Q: What does r2SCAN with independent particles and HSE06's gap, at long wavelengths give for orthorhombic CaHfO3 (Pnma) (gap: HSE06, wavelength: 257, thickness: 500)?
A: The static refractive index in the independent-particle approximation is 1.95 and the long-wavelength birefringence in the independent-particle approximation is 0.015.

Task: estimate the r2SCAN with independent particles and HSE06's gap, at long wavelengths result for Cs2Hg3I8 (Cm) (gap: HSE06, wavelength: 589, thickness: 500).
Answer: static refractive index in the independent-particle approximation 2.02 and long-wavelength birefringence in the independent-particle approximation 0.101

Q: What does r2SCAN+U with independent particles and HSE06's gap, at long wavelengths give for TiTaO$_4$ (I4$_1$md) (gap: HSE06, wavelength: 589, thickness: 500)?
A: The static refractive index in the independent-particle approximation is 2.24 and the long-wavelength birefringence in the independent-particle approximation is 0.140.

Task: estimate the r2SCAN+rVV10 with independent particles and G0W0's gap, at long wavelengths result for CsSnSbTe3 (P21/m) (gap: G0W0, wavelength: 589, thickness: 500).
Answer: static refractive index in the independent-particle approximation 3.43 and long-wavelength birefringence in the independent-particle approximation 0.814

Q: What does r2SCAN with independent particles and HSE06's gap, at long wavelengths give for BaZnOS (Cmcm) (gap: HSE06, wavelength: 589, thickness: 500)?
A: The static refractive index in the independent-particle approximation is 2.14 and the long-wavelength birefringence in the independent-particle approximation is 0.150.